Y3Ru2In [P4/mmm], lead dopant on an indium site, site fraction 1/4 | DFT-PBEsol | D(E) averaged from about 0.4 eV below to about 0.4 eV above E_F 0.530 states/eV per atom
La6AuAg2 [P-3m1] | DFT-PBEsol | unit-cell edge length a 5.445 angstrom | lattice parameter c 10.11 angstrom | ρ_calc 7.972 g/cc | mean nearest-neighbour (NN) spacing 3.109 angstrom | shortest interatomic distance 3.045 angstrom
Nb2IrAl3 [P63/mmc] | BEEF-vdW | D(E) averaged from about 0.4 eV below to about 0.4 eV above E_F 0.561 states/eV per atom
ZnGeN2 [R3m], neutral missing germanium atom, relative to the pure elements, supercell of 28 atoms | PET-OMat-S (machine-learned potential) | E_form 4.58 eV
Ca2MgAg3 [P-3m1], (10-10) surface, 4.3 Å thin film | PET-OMAD-S (machine-learned potential) | surface formation energy 0.74 J/m^2
PtGeTe [Pca21], (010) surface, 12.6 Å film | DFT-HSE06 | VBM depth below vacuum 5.25 eV
Pt2Cu [I4/mmm], (001) surface, 11.2 Å thin film | HSE12 | D(E) averaged from about 0.2 eV below to about 0.2 eV above E_F 0.570 states/eV per atom
Ag2SbS3 [Imm2], (100) surface, 9.2 Å thin film | DFT (LDA) (remark: doubtful: it includes the strain energy of another functional's geometry) | surface formation energy 0.26 J/m^2